First-principles data

[DFT-HSE06] monoclinic zirconium(IV) oxide, Co_Zr defect, charge +1, spin 2, about C1 symmetry, nucleus: Co with 6 O at 1.73 to 2.19 Å, part of the defect and with the most spin (remark: a lower, rearranged state exists; the ground state is unsure): spin-up minus spin-down electron count in the atom's Voronoi cell = 2.630 electrons, spin-up minus spin-down s occupation in the atom's PAW sphere = 0.016 electrons, l = 1 component of the spin population in the atom's PAW sphere = 0.019 electrons, d-projected spin magnetization within the atom's PAW sphere = 2.563 electrons
[HSE06 on r2SCAN geometries] amorphous In-Zn-O with In:Zn = 1:1, O atom (bonded to 1 In and 3 Zn; 2.94 Å from the defect) at an O vacancy with one H 4.1 Å away (charge -1; as H on metal; the missing O was bonded to 2 In and 2 Zn; the metals nearest to the vacant site are Zn at 1.6 Å, In at 1.8 Å, In at 2.5 Å, In at 3.1 Å and Zn at 3.3 Å) (remark: such values missed their lab check; a learned potential made the glass; metals trap two of the electrons, and in HSE06 such forms are almost never as stable as charge +1): C_Q (e²qQ/h) of ¹⁷O = 2.81 MHz
[r2SCAN+rVV10] hydroxylated monoclinic HfO2(-111), with 2.3 terminal OH and 2.3 bridging OH per nm², band of the antisymmetric Hf-O stretch of O bonded to three Hf and Mo (mixed with the antisymmetric Mo-F stretch of F bonded to Hf and Mo; the lower in wavenumber of 2 such; one mode per cell) at the reacting site after the step O-H* + MoF6 → O-MoF5* + HF, 1.3 nm² cell (remark: not checked against measurements; other bonds also changed, which the equation doesn't show; the product may have lower forms; less sure, as it couples to atoms that were held): infrared band strength per cell for out-of-plane polarisation = 0.6 km/mol
[PBEsol on r2SCAN+rVV10 geometries] a shorted capacitor of tetragonal (P4mm) PbZr0.5Ti0.5O3 (001) between TiN(001) electrodes, 16 cation planes thick, ending in (Zr,Ti)O2 below and PbO above, ordered alloy, rock-salt TiN strained to fit the film, abrupt single-domain model, polarized toward the top interface (remark: the same calculation in HSE06 missed its lab check; the electrode is strained by up to 5.5%; sensitive to spin; a band edge may be pinned at the Fermi level): n-type Schottky barrier with polarisation pointing away from the interface = 0.25 eV, n-type SBH (polarization into the interface) = 0.26 eV, hole barrier Φh at the interface with negative bound polarization charge = 2.14 eV, hole barrier height for polarization directed toward the interface = 2.14 eV
[rev-vdW-DF2] the reaction Ni(Me-amd)2* → Ni(CH3NC(CH3)NCH2)(Me-amd)* + H* on Al/Ni-terminated NiAl(110) precovered with 12.2 Al per nm², 1.64 nm² cell, Me-amd: N,N'-dimethylacetamidinate (remark: this method missed its lab check on clean surfaces' barriers; the surface itself rearranges; an adsorbed state may be short-lived): transition-state energy relative to the adsorbed reactant = 1.74 eV
[LAK on r2SCAN geometries] a-InGaZnO (In:Ga:Zn = 4:1:1), Ga atom (bonded to 4 O; 3.20 Å from the defect) at an O vacancy (charge +2; the missing O was bonded to 2 In, 1 Ga and 1 Zn; nearest metals Zn at 2.2 Å, Ga at 2.3 Å, In at 2.5 Å, In at 2.5 Å and Ga at 3.2 Å) (remark: such values missed their lab check; a learned potential made the glass; includes a lasting rearrangement of the glass): ⁷¹Ga QCC (C_Q) = 13.5 MHz
[DD-PBE0 on HSE06 geometries] carbon (Fd-3m, No. 227), Hg_C defect, charge -1, spin 1/2, about C3v symmetry, nucleus: Hg with 4 C at 1.92 to 1.96 Å, part of the defect, 1.96 Å from the atom with the most spin (remark: the isotropic part lacks core polarization): A_iso(¹⁹⁹Hg) = -594 MHz, anisotropic ¹⁹⁹Hg hyperfine constant b (A∥ = a + 2b) = 344 MHz
[DFT-PBEsol] grain boundary diffusion of Ta in bcc Mo along the Σ5(310)[001] symmetric tilt boundary (remark: the same calculation in r2SCAN missed its lab check; may depend on the cell's width): total activation energy for diffusion along [001] = 3.07 eV, activation energy in the easiest direction minus the bulk value = -1.23 eV, activation energy in the easiest direction minus the bulk value, plus the segregation energy = -1.20 eV
[RPBE//r2SCAN+rVV10] F-terminated Ge(110) (one F per surface Ge atom), etch step (*Ge)(*GeF)GeF2 + HF(g) → (*GeF)GeF3 + *GeH (HF breaking the Ge-Ge back bond; once the site has reacted with 1 F2), periodic slab with a lateral area of 1.36 nm² (remark: not checked against measurements): reactant adsorption energy (negative if bound) = -0.07 eV, energy change on forming the product from the separated reactants = -0.08 eV, reaction energy E_rxn of product formation at the best site located, referenced to infinitely separated reactants = -0.69 eV
[PW6B95-D3(BJ)//ωB97X-D3(BJ)] gas-phase reaction SiHI2N(CH3)2 + HI → SiI3N(CH3)2 + H2: H(products) − H(reactants) at 298 K = -65.7 kJ mol⁻¹
[r2SCAN with semicore states] a-InGaZnO (In:Ga:Zn = 2:3:1), Zn atom (bonded to 5 O at 1.93 to 2.20 Å), non-defective cell, melt-quench realization 5 (remark: such values missed their lab check; a learned potential made the glass): C_Q(⁶⁷Zn) = -21.8 MHz
[DD-r2SCAN] cubic yttrium sesquioxide (Ia-3, No. 206), vanadium substitutional on Y, lowest-energy structure taken separately for each charge (remark: the supercell may bias an open shell's anisotropy; not checked against measurements): P_min (q = 0), lowest principal value of the elastic dipole tensor Pij (P > 0 for expansion) = -13.0 eV, second-largest principal component of the elastic dipole tensor for charge state 0 (positive if the defect expands the lattice) = -13.0 eV, highest principal component of the elastic dipole tensor, P_max (charge state 0, positive for expansion of the host) = -10.0 eV
[rev-vdW-DF2] the reaction IrCl(CO)3* + Si* → Ir(CO)3* + SiCl* on Ir(111) precovered with 7.8 Si per nm², 1.03 nm² cell (remark: this method missed its lab check on clean surfaces' barriers; the barrier may be far too high, as the path may not begin at the reactant's lowest pose; only an estimate, as no saddle converged): difference in gas-referenced transition-state energy between the covered and clean surfaces (covered − clean) = 2.15 eV
[DFT-HSE06] polar orthorhombic (Pca21) Hf0.5Zr0.5O2 with Al on 3.12% of the cation sites and H on 1.56% of the anion sites, stress-free, one quasi-random Zr16Hf15AlO63H cell, single domain, axis 1 the long one and 3 along the polarization as counted from fluorite (remark: not checked against measurements): e33 = -1.49 C/m2, e31 = -1.96 C/m2, e32 = -1.59 C/m2, e15 = -0.34 C/m2, e24 = 0.60 C/m2
[rev-vdW-DF2] CH3OH* → CH2OH* + H* step on the (10-15) facet of Ru precovered with 1.2 DMPD per nm², 1.69 nm² cell, dmpd: 2,4-dimethylpentadienyl: breaking C-H bond distance at the TS = 1.44 Å, magnitude of the TS imaginary frequency with the slab atoms held fixed = 847 cm^-1, net adsorbate charge at the transition state from Bader analysis = -0.14 e, E_ZPE(TS) − E_ZPE(IS) = -0.17 eV
[r2SCAN + T-matrix and Boltzmann transport] c-diindium trioxide, La_In defect, C2 site of the In sublattice, net charge +2, 1x10^20 defects per cm^3, ignoring scattering by free electrons and holes (remark: this method missed its lab check on dopants that give free carriers; rough, as an atom is too loosely held to be harmonic): mean inverse phonon lifetime at 0.5 THz from the defect mass difference alone = 0.00070 ns⁻¹, mean inverse phonon lifetime at 1 THz from the defect mass difference alone = 0.012 ns⁻¹, mean inverse phonon lifetime at 1.5 THz from the defect mass difference alone = 0.066 ns⁻¹, mean inverse phonon lifetime at 2 THz from the defect mass difference alone = 0.26 ns⁻¹, mean inverse phonon lifetime at 3 THz from the defect mass difference alone = 2.2 ns⁻¹, mean inverse phonon lifetime at 4 THz from the defect mass difference alone = 4.7 ns⁻¹